r2SCAN meta-GGA run on Na2Sb2(C2O4)F6 [C2/c], 121Sb Mössbauer spectrum finished: isomer shift against InSb (Sb) = -6.45 mm/s, quadrupole coupling (Sb) = 13.57 mm/s, field gradient Vzz (Sb) = -31.0 ×10²¹ V/m², field gradient's asymmetry (Sb) = 0.14